At the r2SCAN+rVV10 level, SiMe3(OH) adsorbed on amorphous HfO2 with 6.7 OH per nm² (molecularly adsorbed at 0.84 per nm²) (remark: one small patch, and a learned potential made the glass) shows a shortest bond from adsorbate O to surface Hf of 2.32 Å, a shortest hydrogen bond (O-H···O, from the adsorbate's H to the acceptor) of 1.68 Å, a largest change in O-H bond length on adsorption of 0.047 Å and a largest change in Si-O bond length on adsorption of 0.024 Å.